HSE gives F12Rb6Si in R-3, no. 148 a calculated E_gap of 0.00 eV. HSE predicts that Br2I2Np in P2/m, no. 10 has a calculated E_gap of 1.69 eV. HSE gives CoF4Sn in P-1, no. 2 a calculated E_gap of 4.41 eV. HSE gives C4N5Rb in P21/c, no. 14 a calculated E_gap of 4.99 eV. r2SCAN+U gives GaO6TaV in P42nm, no. 102 a calculated E_gap of 1.57 eV. r²SCAN predicts that LiPa2RbS5 in I4/mcm, no. 140 has a calculated E_gap of 0.13 eV. HSE predicts that GeP2Rb2 in Ibam, no. 72 has a calculated E_gap of 1.92 eV. r²SCAN predicts that IrSbSm in Pnma, no. 62 (remark: 4f levels left out) has a calculated E_gap of 0.00 eV. r2SCAN+rVV10 predicts that MnNa3Se8Sn3 in R-3m, no. 166 has a calculated E_gap of 0.00 eV. In experiments on Ce5Rh4 (Pnma), the band gap is 0 eV (a metal, no gap). r²SCAN gives Ce5Rh4 in Pnma, no. 62 a calculated E_gap of 0.00 eV. HSE predicts that GeRuS in Pmn21, no. 31 has a calculated E_gap of 1.34 eV. HSE predicts that Cr3Mg2NiS8 in R-3m, no. 166 has a calculated E_gap of 0.00 eV. GW (G₀W₀@r2SCAN) gives CsAs4F13 in I-4 a calculated E_gap of 9.19 eV. r²SCAN predicts that RuZn8 in I4/mmm, no. 139 has a calculated E_gap of 0.00 eV. HSE predicts that Eu2PtH4 in I4/mmm has a calculated E_gap of 0.46 eV. HSE predicts that CaCuDySe3 in Cmcm, no. 63 (remark: 4f levels left out) has a calculated E_gap of 1.79 eV.